{"compound": "Pbam Ca2SnO4(010) on F-43m CdS(110)", "method": "r2SCAN+rVV10 with HSE06 band edges", "hole barrier from Ca2SnO4 into CdS [eV]": -1.68, "electron barrier from CdS into Ca2SnO4 [eV]": 0.69}
{"compound": "cubic GaP(110)/cubic GaAs(110) junction", "method": "r2SCAN+rVV10", "hole barrier from GaP into GaAs [eV]": -0.53}
{"compound": "anti-ThCr2Si2-type Gd2BiO2(101)/orthorhombic PdSi(011) interface", "method": "r2SCAN+rVV10", "work of interfacial separation [J/m^2]": 1.68, "smallest cross-interface atomic separation [Å]": 1.69, "contact potential difference Φ(Gd2BiO2) − Φ(PdSi) [eV]": -2.55}
{"compound": "monoclinic ScNbO4(110)/zinc-blende BN(110) junction", "method": "r2SCAN+rVV10 with HSE06 band edges", "hole barrier from ScNbO4 into BN [eV]": -1.88, "electron barrier from BN into ScNbO4 [eV]": -2.54}
{"compound": "amorphous Mg0.8Y0.2O1.1 on GaN", "method": "DFT-r2SCAN", "remark": "a learned potential made the glass", "insulator density [g/cc]": 3.491, "electronic dielectric constant of the gate insulator": 3.137}
{"compound": "Al in place of Si at the interface of NiSi2(111) on Si(111), type B", "system": "1.95×10¹⁴ per cm²", "method": "DFT-r2SCAN", "remark": "the Fermi level reaches a band edge; an idealized interface; this method failed its lab check", "electron SBH [eV]": 0.74, "valence-band Schottky barrier [eV]": 0.04}
{"compound": "Ag(111) on CaMoO4(001) (scheelite structure)", "method": "r2SCAN+rVV10", "interfacial distance [Å]": 2.45}
{"compound": "hexagonal MoP(10-10)/cubic AlAs(110) interface", "method": "r2SCAN+rVV10", "remark": "this method failed a lab check: work of separation", "work of interfacial separation [J/m^2]": 1.14}